DFT results

## N_O + H near the interface of amorphous HfO2 on amorphous In3GaZn2O8, at a depth of 6.4 Å in amorphous In3GaZn2O8 from interface 1
HISS results
remark: one site in one model; includes a wider rearrangement of the stack; its depth differs with its charge; the passivant doesn't stay bonded at the defect; not checked against measurements
E_bind of H (isolated-atom reference, positive = stable against loss of the atom), same charge +5 with and without the atom: 3.55 eV
E_bind of H (isolated-atom reference, positive = stable against loss of the atom), same charge +4 with and without the atom: 4.13 eV
binding energy of H relative to a free H atom (positive if bound), Fermi level at the VBM of amorphous In3GaZn2O8: 4.95 eV
energy released on binding a free H atom, with the Fermi level at mid-gap of amorphous In3GaZn2O8: 4.13 eV

## La on Al's site with added H near the interface of amorphous Al2O3 on amorphous InGaZnO4, 1.1 Å into the amorphous Al2O3 from interface 1
r²SCAN results
remark: one site in one model; includes a wider rearrangement of the stack; not checked against measurements
binding energy of H relative to a free H atom (positive if bound), Fermi level at the VBM of amorphous InGaZnO4: 4.74 eV
energy released on binding a free H atom, with the Fermi level at mid-gap of amorphous InGaZnO4: 3.98 eV
binding energy of H relative to a free H atom (positive if bound), Fermi level at the CBM of amorphous InGaZnO4: 3.23 eV

## As on Si's site with added H near the interface of SiO2 on Si0.75Ge0.25(001) strained to Si, 3.5 Å from interface 1 on the Si0.75Ge0.25 side
HSE06 results
remark: one site in one model; not checked against measurements
E_bind of H (isolated-atom reference, positive = stable against loss of the atom), same charge +1 with and without the atom: 0.72 eV

## an O vacancy with added H near the interface of Al2O3 on In-terminated InP(001), 0.1 Å into the amorphous Al2O3 from interface 1, the upper cation-terminated (001) face of InP against Al2O3
r²SCAN results
remark: one site in one model; includes a wider rearrangement of the stack; not checked against measurements
E_bind of H (isolated-atom reference, positive = stable against loss of the atom), same charge +1 with and without the atom: 3.56 eV
E_bind of H (isolated-atom reference, positive = stable against loss of the atom), same charge 0 with and without the atom: 2.47 eV
E_bind of H (isolated-atom reference, positive = stable against loss of the atom), same charge -1 with and without the atom: 2.59 eV
H binding energy relative to the gas-phase atom (positive when bound, electron chemical potential at the InP CBM): 2.57 eV

## V_O–H pair near the monoclinic HfO2(001)/amorphous SiO2 heterointerface, d = 1.5 Å from interface 1 into m-HfO2
HISS results
remark: one site in one model; the defect moves or rebonds away from this site; not checked against measurements
E_bind of H (isolated-atom reference, positive = stable against loss of the atom), same charge +1 with and without the atom: 3.05 eV

## a Si dangling bond (backed by three N) with added H near the interface of Si3N4 on GaN(1-100), 4.5 Å into the amorphous Si3N4 from interface 1
HISS results
remark: one site in one model; a lower structure may be missing; not checked against measurements
E_bind of H (isolated-atom reference, positive = stable against loss of the atom), same charge +1 with and without the atom: 1.50 eV
E_bind of H (isolated-atom reference, positive = stable against loss of the atom), same charge 0 with and without the atom: 3.93 eV
H binding energy E_b (free-atom reference, E_F at the GaN VBM, positive = bound): 2.70 eV
H removal energy referenced to the free atom at E_F = (E_c + E_v)/2 of GaN (positive if bound): 2.36 eV
H binding energy relative to the gas-phase atom (positive when bound, electron chemical potential at the GaN CBM): 3.65 eV

## H-decorated Si dangling-bond defect (two Si-Si back bonds, one Si-O back bond) close to the Si(001)-HfSiO4 interface, bottom interface Si(001)/HfSiO4, no. 2, 0.6 Å on the Si side
HISS results
remark: one site in one model; a lower structure may be missing; the same calculation in HSE06 missed its lab check
E_bind of H (isolated-atom reference, positive = stable against loss of the atom), same charge 0 with and without the atom: 3.58 eV
E_bind (isolated H atom reference, E_F = E_VBM(Si), > 0 if bound): 3.10 eV
BE relative to gas-phase atomic H (E_F = (E_C + E_V)/2 of Si, positive = favorable binding): 3.58 eV
binding energy relative to an isolated H atom with the Fermi level at the Si conduction band minimum (positive = bound): 3.58 eV

## an O vacancy with added H near the interface of Al2SiO5 on GaN(0001), 1.1 Å into the amorphous Al2SiO5 from interface 2, the N face, (000-1), of GaN against Al2SiO5
HISS results
remark: one site in one model; a lower structure may be missing; the passivant doesn't stay bonded at the defect; includes a wider rearrangement of the stack; its depth differs with its charge; not checked against measurements
H binding energy E_b (free-atom reference, E_F at the GaN VBM, positive = bound): 6.05 eV
H removal energy referenced to the free atom at E_F = (E_c + E_v)/2 of GaN (positive if bound): 4.02 eV

## O vacancy with added H near the interface of amorphous Al2O3 on ZnO(11-20), at a depth of 0.5 Å in amorphous Al2O3 from interface 1
HSE06 results
remark: one site in one model; a lower structure may be missing; the passivant doesn't stay bonded at the defect; its depth differs with its charge; not checked against measurements
H binding energy E_b (free-atom reference, E_F at the ZnO VBM, positive = bound): 4.77 eV
H removal energy referenced to the free atom at E_F = (E_c + E_v)/2 of ZnO (positive if bound): 3.50 eV
H binding energy relative to the gas-phase atom (positive when bound, electron chemical potential at the ZnO CBM): 2.24 eV

## O vacancy with added H near the Al2O3/Al0.25Ga0.75N(0001) interface, depth 0.8 Å in a-Al2O3 from interface 1 with the Ga face (0001) of Al0.25Ga0.75N
HSE06 results
remark: one site in one model; a nearby site is lower; a lower state of another sort isn't counted; a lower structure may be missing; not checked against measurements
H removal energy referenced to the free atom at E_F = (E_c + E_v)/2 of Al0.25Ga0.75N (positive if bound): 2.91 eV

## V_O–H pair near the orthorhombic Hf0.5Zr0.5O2(100)/amorphous Al2O3 heterointerface, at a depth of 0.7 Å in amorphous Al2O3 from interface 1
HISS results
remark: one site in one model; a lower structure may be missing; the passivant doesn't stay bonded at the defect; its depth differs with its charge; not checked against measurements
binding energy (positive if bound) relative to a free H atom (Fermi level at the VBM of orthorhombic Hf0.5Zr0.5O2): 5.57 eV
binding energy (positive if bound) relative to a free H atom (Fermi level at mid-gap of orthorhombic Hf0.5Zr0.5O2): 2.35 eV

## near-interface H-decorated P_Si defect in the polar-face SiO2/4H-SiC stack, 3.2 Å inside 4H-SiC from interface 1, SiO2/4H-SiC on the (0001) Si face
r²SCAN results
remark: one site in one model; the passivant doesn't stay bonded at the defect; not checked against measurements
binding energy relative to an isolated H atom (positive if bound) with the Fermi level at the 4H-SiC valence band maximum: 1.06 eV